DFT results

[r2SCAN+rVV10] amorphous TiO2 with 4.1 OH per nm², Mo(C6H6)2 adsorbed, 1.46 nm² cell (remark: an electron probably moves on adsorption; one patch of a glass that a learned potential made; the adsorbed molecule is an ion): d(Mo_ads–H_surf), shortest = 2.95 Å, q_Bader of the adsorbed molecule = 0.54 e
[r2SCAN+rVV10] amorphous InGaZnO4 with 6.9 OH per nm², bis(ethylbenzene)molybdenum adsorbed, 1.16 nm² cell (remark: an electron probably moves on adsorption; one patch of a glass that a learned potential made; the slab has a lower form): d(Mo_ads–H_surf), shortest = 2.84 Å, q_Bader of the adsorbed molecule = 0.22 e
[r2SCAN+rVV10] H/Ge(100)-(2×1) at one H per dimer atom, MoCl5 adsorbed, simulation cell cross-section 1.28 nm² (remark: an electron probably moves on adsorption): d(Mo_ads–H_surf), shortest = 1.97 Å, adsorption-induced elongation of the molecule's longest-stretched Mo-Cl bond = 8 %